{"compound": "ordered scheelite-type Bi₃FeMo₂O₁₂", "method": "GGA-PBEsol", "remark": "of the electrons alone, at long wavelengths", "refractive index n": 2.56, "double refraction": 0.182}
{"compound": "scheelite-type LiGdF₄", "method": "PBE+D3", "remark": "of the electrons alone, at long wavelengths", "refractive index n": 1.56, "double refraction": 0.0463}
{"compound": "BaSi₂O₅", "space_group": "#62", "method": "BLYP", "remark": "of the electrons alone, at long wavelengths", "refractive index n": 1.63, "double refraction": 0.0273, "experimental value": "refractive index 1.617 (sanbornite (β, orthorhombic), at 589 nm, single value for biaxial crystal)"}
{"compound": "spinel CdCr₂O₄", "method": "GGA-PBE", "remark": "of the electrons alone, at long wavelengths", "refractive index n": 2.48, "double refraction": 0.000}
{"compound": "β-GaS", "space_group": "P63/mmc", "method": "r2SCAN+D3", "remark": "of the electrons alone, at long wavelengths", "refractive index n": 2.42, "double refraction": 0.327, "experimental value": "refractive index 2.715 (at 633 nm)"}
{"compound": "wakefieldite (YVO₄)", "method": "GGA-PBE", "remark": "of the electrons alone, at long wavelengths", "refractive index n": 2.05, "double refraction": 0.210, "experimental value": "refractive index 1.98 (zircon type, at 589 nm, synthetic), size of the birefringence 0.2268 (single crystal, at 589 nm, positive uniaxial)"}
{"compound": "rock-salt SrSe", "method": "HSE06+D3", "remark": "of the electrons alone, at long wavelengths", "refractive index n": 2.18, "double refraction": 0.000, "experimental value": "refractive index 2.22 (at 589 nm)"}